Compound & Space group & experiment & Theory & Formation energy [eV per atom] \\
\hline
manganese ruthenium nitride Mn$_{2}$RuN & R3m & - & r²SCAN & -0.29 \\
At$_{3}$Br$_{2}$Cl$_{6}$Sb & P-1 & - & r²SCAN+rVV10 & -0.56 \\
cesium magnesium iron iodide CsMgFe$_{2}$I$_{8}$ & P1 & - & r²SCAN+U+rVV10 & -0.77 \\
Mg-Rh-Ag compound Mg$_{6}$RhAg$_{3}$ & P2$_{1}$/m & - & r²SCAN & -0.24 \\
AtH$_{5}$Sr$_{3}$ & Cmcm & - & r²SCAN & -0.83 \\
Ti-Cu-Zn compound Ti$_{2}$CuZn & Fm-3m & - & r²SCAN & -0.14 \\
SrMgBiH & P4/nmm & - & r²SCAN & -0.73 \\
sodium platinum chloride NaPtCl$_{5}$ & C2/c & - & r²SCAN+rVV10 & -1.06 \\
ScZrAg & Cmcm & - & r²SCAN & -0.13 \\
Ca2Mg & Cmcm & - & r²SCAN & -0.02 \\
Ca3Ni6PdB2 & R-3m & - & r²SCAN & -0.41 \\
Ca-Sn compound Ca$_{3}$Sn$_{2}$ & P4/mbm & - & r²SCAN & -0.70 \\
Y-Sc-Rh compound Y$_{3}$Sc$_{7}$Rh$_{4}$ & C2/m & - & r²SCAN & -0.55 \\
Al$_{2}$C$_{2}$NTi$_{5}$ & R-3m & - & r²SCAN & -1.04 \\
W-Ru compound WRu$_{3}$ & P-6m2 & - & r²SCAN & 0.08 \\
Hf-Ir-Sn compound HfIr$_{4}$Sn$_{6}$ & I-42m & - & r²SCAN & -0.27 \\
tantalum copper silicide Ta$_{2}$CuSi & Amm2 & - & r²SCAN & -0.37 \\
Y-Pd-Ag compound Y$_{2}$Pd$_{15}$Ag$_{2}$ & R-3m & - & r²SCAN & -0.33 \\
V-Cr-Zn compound V$_{2}$CrZn & P4/mmm & - & r²SCAN & 0.02 \\
Mg6ZnIn & P4/mmm & - & r²SCAN & -0.05 \\
Li2PbMnF6 & R3 & - & r²SCAN+U & -2.89 \\
Y-Cu-Ga compound Y$_{5}$CuGa$_{4}$ & P4/mmm & - & r²SCAN & -0.56 \\
RbOH (rubidium hydroxide) & P2$_{1}$/m & formation enthalpy = -419 kJ/mol (298 K) & r²SCAN & -1.39 \\
silver zinc palladium fluoride Ag$_{2}$ZnPdF$_{6}$ & P2$_{1}$/c & - & r²SCAN & -1.66 \\
K3PaSe8 & I-42m & - & r²SCAN+rVV10 & -1.07 \\
strontium lead chloride Sr$_{3}$PbCl$_{8}$ & I4/mmm & - & r²SCAN+rVV10 & -2.55 \\
yttrium gold silicide YAuSi & P-6m2 & - & r²SCAN & -0.91 \\
thallium magnesium manganese bromide Tl$_{2}$MgMnBr$_{6}$ & P2$_{1}$/c & - & r²SCAN+U+rVV10 & -1.26 \\
HfTi2Ni3PdAs4 & Pm & - & r²SCAN & -0.76 \\
Ta-W-Mo compound TaW$_{2}$Mo & Pmmm & - & r²SCAN & -0.11 \\
Ba-Pt-In-Sn compound Ba$_{3}$PtIn$_{3}$Sn$_{2}$ & P-62m & - & r²SCAN & -0.66 \\
CsNi2S3 & P-3m1 & - & r²SCAN & -0.77 \\